Simulation summary

Formula	Case	Functional	Result
transition state of the gas-phase ligand exchange SiH(N(CH3)2)3 + GeH4 → SiH2(N(CH3)2)2 + GeH3N(CH3)2	on the singlet potential energy surface	ωB97X-D3(BJ)	magnitude of the imaginary wavenumber 323 cm⁻¹; net charge of the first reactant fragment from Hirshfeld population analysis 0.03 e
the transition state of the gas-phase abstraction Co(EtCp)2 + OH → Co(cyclo[C(CHCH3)CHCHCHCH])(EtCp) + H2O	triplet path	ωB97X-D3(BJ)	magnitude of the imaginary wavenumber 1326 cm⁻¹; cobalt–oxygen interatomic distance for the additional bond joining the reactants 1.89 Å; Mayer bond order (MBO) of the additional Co–O bond linking the reactants 0.59; net charge of the first reactant fragment from Hirshfeld population analysis 0.12 e; Nα − Nβ on the first reactant fragment 1.93
transition structure for formation of CoCl(CO)3 and Ti(CH2CHCH2)Cl3 via gas-phase ligand exchange of Co(CH2CHCH2)(CO)3 with TiCl4	triplet channel, reaction step 1 of 2	ωB97X-D3(BJ)	magnitude of the imaginary wavenumber 51 cm⁻¹; net charge of the first reactant fragment from Hirshfeld population analysis -0.01 e; Nα − Nβ on the first reactant fragment 1.99
transition state for conversion of WH2(O)Cl2 and H2 into WH3(O)Cl and HCl by homogeneous vapor-phase protonolysis	on the singlet potential energy surface	ωB97X-V	magnitude of the imaginary wavenumber 602 cm⁻¹; tungsten–hydrogen interatomic distance for the additional bond joining the reactants 2.03 Å; Mayer bond order (MBO) of the additional W–H bond linking the reactants 0.20; net charge of the first reactant fragment from Hirshfeld population analysis -0.07 e
the first transition state in the aqueous cleavage of the Zr-N bond of ZrF3-NHZr(OH)3 (a cluster model of the oxidised surface of a nitride of Zr) by HCl	3 further explicit waters, etchant at 1 mol/L, its parts already together, a path on which the metal first binds the new group; at this point: Zr-Cl forms	B3LYP-D4/C-PCM	magnitude of the imaginary wavenumber 42 cm⁻¹; ∠(forming bond, bond to LG) 97 degrees
HfO2 model cluster Hf(OH)2F-OHf(OH)3 at the second transition state of its hafnium–oxygen bond scission by H3PO4 in aqueous medium	3 further explicit waters, etchant at 1 mol/L, a path on which the metal first binds the new group; at this point: H transfer	B3LYP-D4/C-PCM	magnitude of the imaginary wavenumber 925 cm⁻¹
transition state of the gas-phase reaction Hf(CH3)2Cp2 + HOSiH2OSiH2OH → Hf(OSiH2OSiH2OH)(CH3)2Cp + CpH	singlet path, step 2 of 2; path: direct proton transfer from the second OH; second reactant: a molecular model of a pair of neighbouring silanols; surface modeled: silica	ωB97X-D3(BJ)	magnitude of the imaginary wavenumber 819 cm⁻¹; hafnium–oxygen interatomic distance for the additional bond joining the reactants 2.25 Å; Mayer bond order (MBO) of the additional Hf–O bond linking the reactants 0.44; net charge of the first reactant fragment from Hirshfeld population analysis 0.20 e
second transition state in the aqueous cleavage of the Nb-N bond of NbO(OH)2-NHNbO(OH)2 (a cluster model of the oxidised surface of a nitride of Nb) by HF with H3O⁺	3 further explicit waters, etchant at 1 mol/L, its parts already together, a path on which the metal first binds the new group; at this point: Nb-N breaks	B3LYP-D4/C-PCM	magnitude of the imaginary wavenumber 60 cm⁻¹
the transition state of the gas-phase protolysis Al(C2H5)3 + CH3SH → Al(C2H5)2(CH3S) + C2H6	singlet path	ωB97X-D3(BJ)	magnitude of the imaginary wavenumber 1103 cm⁻¹; aluminum–hydrogen interatomic distance for the additional bond joining the reactants 1.83 Å; Mayer bond order (MBO) of the additional Al–H bond linking the reactants 0.14; net charge of the first reactant fragment from Hirshfeld population analysis -0.07 e
the transition state of the gas-phase ligand exchange SnH2Cl2 + SiH4 → SnH3Cl + SiH3Cl	singlet path	ωB97X-D3(BJ)	magnitude of the imaginary wavenumber 291 cm⁻¹; tin–silicon interatomic distance for the additional bond joining the reactants 3.09 Å; Mayer bond order (MBO) of the additional Sn–Si bond linking the reactants 0.21; net charge of the first reactant fragment from Hirshfeld population analysis -0.05 e
transition state of the gas-phase protolysis Pt(MeCp)(CH3)2(NH2) + NH3 → Pt(MeCp)(CH3)(NH2)2 + CH4	on the singlet potential energy surface	ωB97X-D3(BJ)	magnitude of the imaginary wavenumber 1422 cm⁻¹; platinum–hydrogen interatomic distance for the additional bond joining the reactants 1.93 Å; Mayer bond order (MBO) of the additional Pt–H bond linking the reactants 0.12; net charge of the first reactant fragment from Hirshfeld population analysis 0.07 e
transition structure for forming AlCl2 and GeH3Cl from AlCl3 and GeH3 by gas-phase abstraction	doublet-state reaction	ωB97X-D3(BJ)	magnitude of the imaginary wavenumber 461 cm⁻¹; aluminum–germanium interatomic distance for the additional bond joining the reactants 4.33 Å; Mayer bond order (MBO) of the additional Al–Ge bond linking the reactants 0.24; net charge of the first reactant fragment from Hirshfeld population analysis -0.15 e; Nα − Nβ on the first reactant fragment 0.58
the transition state of the gas-phase protolysis Ta(NH2)2I3 + NH3 → Ta(NH2)3I2 + HI	singlet path	ωB97X-D3(BJ)	magnitude of the imaginary wavenumber 403 cm⁻¹; net charge of the first reactant fragment from Hirshfeld population analysis -0.02 e
transition state for conversion of Ti(OH)2I2 and H2O into Ti(OH)3I and HI by homogeneous vapor-phase protonolysis	on the singlet potential energy surface	ωB97X-D3(BJ)	magnitude of the imaginary wavenumber 759 cm⁻¹; net charge of the first reactant fragment from Hirshfeld population analysis -0.05 e
transition state for conversion of Al(C2H5)2Cl and HCl into Al(C2H5)Cl2 and C2H6 by homogeneous vapor-phase protonolysis	on the singlet potential energy surface	ωB97X-D3(BJ)	magnitude of the imaginary wavenumber 670 cm⁻¹; net charge of the first reactant fragment from Hirshfeld population analysis -0.07 e
the transition state of the gas-phase oxidative addition Rh(Me-amd)(CO) + HF → RhH(Me-amd)F(CO)	singlet path; Me-amd: N,N'-dimethylacetamidinate	ωB97X-D3(BJ)	magnitude of the imaginary wavenumber 1046 cm⁻¹; net charge of the first reactant fragment from Hirshfeld population analysis 0.24 e